Calculations on Br at the O position (Br_O) in anatase TiO2 (I4_1/amd, No. 141) with HSE06 hybrid DFT (remark: an unsure finite-size correction; the host's gap is unsure; this method missed its lab check) yield an ε(7+/5+) − Ev of 1.09 eV and an Ec − ε(7+/5+) of 2.59 eV.